First-principles data

Compound  Symmetry  Case  Method  DOS near E_F (about ±0.2 eV) [states/eV per atom]
Hf2ZrTiN4  #156  (11-20)-oriented surface, 7.7 Å film  DFT-HSE06  0.353